Calculated properties

At the DFT-r2SCAN level, GaAl$_2$N$_3$ (P6$_3$mc) ((0001) biaxial strain, ε = +1%) (remark: without LO-TO splitting) shows an ω$_{max}$(Γ) of 858 cm-1.
According to DFT-HSE06, ScNi$_5$ (F$\bar{4}$3m) (remark: without LO-TO splitting) has an ω$_{max}$(Γ) of 398 cm-1.
According to DFT-HSE06, Pd$_2$AuIn (P4/mmm) (remark: without LO-TO splitting) has an ω$_{max}$(Γ) of 179 cm-1.
According to MACE-MPA-0 (machine-learned potential), Ni5AgSn2 (Amm2) (remark: without LO-TO splitting) has an ω$_{max}$(Γ) of 223 cm-1.